First-principles data

| Compound | Symmetry | Case | Theory | Remark | Result | experiment |
|---|---|---|---|---|---|---|
| bixbyite In2O3 | Ia-3 | Fe substituting for In (site 1 of 2), 1 in 16 | r2SCAN+rVV10 | - | calculated widest gap near the Fermi level 1.209 eV; calculated gap between filled and empty levels 1.209 eV | undoped In2O3 (bixbyite, Ia-3): band gap 2.9 eV (direct) |
| Al5ZnSc6 | #65 | - | r2SCAN meta-GGA | - | density of states within about 0.4 eV of the Fermi level 0.462 states/eV per atom | - |
| FeYbGe | #12 | - | DFT (PBEsol) | doubtful | density of states within about 0.2 eV of the Fermi level 1.782 states/eV per atom | - |
| Ti2HfGeO8 | #25 | F_O defect (site 6 of 8), 1 in 32 | SevenNet-0 (machine-learned potential) | - | substitution energy -0.87 eV | - |
| AuK2I5 | #12 | - | mBEEF | doubtful: it includes the strain energy of another functional's geometry | energy of formation -1.02 eV/atom | - |
| ZnRh2Ge | #123 | - | r2SCAN+D3(BJ)-ATM | - | energy of formation -0.50 eV/atom | - |
| WMo3STe7 | P1 | Cl substituting for Te (site 7 of 7), 1 in 28 | rVV10 | doubtful: it relaxed to a cell whose proportions differ from the given one's by over 8% | calculated widest gap near the Fermi level 0.480 eV; calculated gap between filled and empty levels 0.000 eV | - |
| Bi2MnMgS4Br2 | #12 | - | PBEsol+U | not the ground state | net moment 0.50 μB/atom | - |
| AuO | #88 | N_O defect, 1 in 16 | r2SCAN+D3(BJ)-ATM | doubtful: it includes the strain energy of another functional's geometry | substitution energy 2.40 eV | - |
| IrFe2Zr3 | #123 | (110)-oriented surface, 9.0 Å film | HISS | - | net moment 0.58 μB/atom | - |
| WTaS4 | #160 | P_S defect (site 4 of 4), 1 in 16 | r2SCAN+SOC | - | density of states within about 0.4 eV of the Fermi level 0.310 states/eV per atom | - |
| ZnCo3 | #123 | (110)-oriented surface, 3.6 Å film | r2SCAN meta-GGA | - | work function 4.46 eV | - |
| Mg2BaGe2 | #139 | Pb_Mg defect, 1 in 10 | DFT-LDA | - | density of states within about 0.4 eV of the Fermi level 0.410 states/eV per atom | - |
| AlAgSeS | #24 | - | HSE06 hybrid DFT | doubtful: the cell is unstable against strain in DFT | shear modulus (Hill average) 20.58 GPa; Young's modulus (Hill average) 55.41 GPa; Poisson's ratio (Hill average) 0.346; longitudinal speed of sound in a polycrystal 4.437 km/s; transverse speed of sound in a polycrystal 2.151 km/s; elastic Debye temperature 253.2 K | - |
| GaZnMn2 | #123 | Al_Ga defect, 1 in 8 | DFT (PBEsol) | - | density of states within about 0.4 eV of the Fermi level 0.583 states/eV per atom; spin polarisation near the Fermi level -28.00 %; net spin moment of the cell 41.37 μB; largest spin moment on one atom 2.651 μB | - |
| MnAuO3 | P21/m | (100) surface, 4.4 Å film | r2SCAN meta-GGA | not the ground state | largest spin moment on one atom 3.386 μB | - |